First-principles data

With LAK on r2SCAN geometries, we obtain for Mg-doped 3C-SiC (F-43m) with 3.12% of the C sites substituted (1.5×10²¹ cm⁻³) (ordered neutral dopants, r2SCAN lattice parameters of the pristine host, site symmetry 3m, spin-orbit coupling neglected) (remark: not checked against measurements; another form is close in energy, and other methods may prefer it; other states lie between the host-like edges) a calculated change in the gap between the host-like VBM and CBM on doping of 0.151 eV.
Calculations on F-43m AlAs containing 3.4×10²⁰ cm⁻³ of Sn_Al defects (1.56% of Al sites) (periodically repeated neutral dopants, lattice constants fixed at the undoped r2SCAN values, no SOC) with r2SCAN (remark: the same calculation in HSE06 missed its lab check; its carriers are neither clearly free nor bound) yield a calculated change in the gap between the host-like VBM and CBM on doping of -0.010 eV.
With TASK on r2SCAN geometries, we obtain for AlN:Se (P63mc, [Se] = 1.3×10²¹ cm⁻³, 2.78% of N sites) (neutral dopants repeated periodically, r2SCAN lattice constants of the undoped host, site symmetry m (C_s), SOC neglected) (remark: not checked against measurements; other states lie between the host-like edges) a calculated change in the gap between the host-like VBM and CBM on doping of -0.057 eV.
With HSE06 on r2SCAN geometries, we obtain for F-43m GaP containing 7.7×10²⁰ cm⁻³ of C_P defects (3.12% of P sites) (periodically repeated neutral dopants, lattice constants fixed at the undoped r2SCAN values, no SOC) (remark: this method missed its lab check) a calculated change in the gap between the host-like VBM and CBM on doping of -0.022 eV.